According to r2SCAN+rVV10, the (101) face of monoclinic C12H10O2PbS2 (space group P21/c, no. 14) (terminated by H over a half-occupied layer of H4C2O2, 2 C and H) has a surface formation energy of 0.2 J m⁻².
At the DFT (r2SCAN) level, the (001) face of tetragonal Cu2O (space group I41/amd, no. 141) (terminated by Cu over O) shows a surface formation energy of 0.3 J m⁻².
At the r2SCAN+rVV10 level, the (001) face of monoclinic MnSn5Se6 (space group C2/m, no. 12) (terminated by a half-occupied layer of Sn over Se) shows a surface formation energy of 0.4 J m⁻².
At the DFT (r2SCAN) level, the (021) face of orthorhombic Pd3Be (space group Cmcm, no. 63) (terminated by Pd over Be) shows a surface formation energy of 1.7 J m⁻².
At the DFT (r2SCAN) level, the (10-11) face of rhombohedral NaLi3BaB6O12 (space group R-3, no. 148) (terminated by O over Li, B, O, O and 2 O) shows a surface formation energy of 0.8 J m⁻².
At the r2SCAN+U level, the (10-11) face of hexagonal Fe2(SeO3)3 (space group P63/m, no. 176) (terminated by O over Se) shows a surface formation energy of 0.3 J m⁻².
At the r2SCAN+U level, the (100) face of monoclinic Fe(SeO3)F (space group P21/c, no. 14) (terminated by O over FeO) shows a surface formation energy of 0.8 J m⁻².
According to DFT (r2SCAN), the (10-1) face of triclinic Ag2Cr2O7 (space group P-1, no. 2) (terminated by O (out of CrO) over O, O, Cr (out of CrO) and CrO) has a surface formation energy of 0.2 J m⁻².
According to DFT (r2SCAN), the (103) face of tetragonal Ba2Ag2NiO2Se2 (space group I4/mmm, no. 139) (terminated by a half-occupied layer of OSe2 over BaAg) has a surface formation energy of 0.7 J m⁻².
According to DFT (r2SCAN), the (11-26) surface of MgHgO2 (space group R-3m) (ending in O over MgHg) has a surface formation energy of 1.0 J m⁻².
At the DFT (r2SCAN) level, the (0001) face of C14 MgZn2 (terminated by a half-occupied layer of Zn over Mg) shows a surface formation energy of 1.2 J m⁻².
At the DFT (r2SCAN) level, the (010) face of monoclinic BaSnO2 (space group P21/c, no. 14) (terminated by BaSnO over O) shows a surface formation energy of 0.3 J m⁻².